Calculations on SiBiSe3 in R-3 with HSE06+D3 (remark: doubtful: two programs disagree under rev-vdW-DF2) yield a calculated bandgap of 1.47 eV.
With PBEsol, we obtain for Nb8Rh in Fmmm a N(E) within ~0.2 eV of E_F of 0.855 states/eV per atom, a G_H of 64.02 GPa, a modulus of elasticity (Hill average) of 173.4 GPa, a ν_H of 0.354, a polycrystalline longitudinal elastic wave velocity v_l of 5.551 km s⁻¹ and a polycrystalline transverse sound velocity of 2.639 km s⁻¹.